Formula  Symmetry  Theory  Result
ordered Zr0.5Ti0.5O2  I-4m2  DFT (PBE)  hole effective mass mh* harmonically averaged over directions 2.941 m0
cubic KCdF3  Pm-3m  PBE0@PBE  computed band gap 5.84 eV